DFT results

Formula, System, Functional, Remark, Result
a-Ga-Zn-O (cation ratio Ga:Zn = 2:1), "Ga atom (bonded to 4 O; 3.77 Å from the defect) at an O vacancy with one H 3.4 Å away (charge +1; as H on metal; the missing O was bonded to 2 Ga and 1 Zn; the metals nearest to the vacant site are Ga at 1.7 Å, Ga at 2.0 Å, Zn at 2.1 Å, Ga at 3.3 Å and Zn at 3.4 Å)", DFT (r2SCAN), "not checked against measurements; a learned potential made the glass; without the cell's charged background, about 0.2 eV higher per unit of positive charge; with the core hole its sign may differ", initial-state Ga 1s binding-energy shift (relative to its element's mean in the defect-free film) -0.29 eV; initial-state Ga 1s binding-energy shift (relative to the same atom without the defect) -0.04 eV
otherwise H-covered Si(110), "loss peak (mostly the Si-H stretch of SiH bonded to three Si; the lower in wavenumber of 2 such) in the infrared difference spectrum (after less before, reacting groups only, field normal to the surface, 20 cm-1 line width) of the step SiCl4(g) → SiCl3* + Cl* (at two bonded surface atoms (bare Si and bare Si)), 1.3 nm² cell", r2SCAN+rVV10, not checked against measurements; the product may have lower forms, "infrared intensity lost (per cell, as that of one line of the same height) 19 km/mol"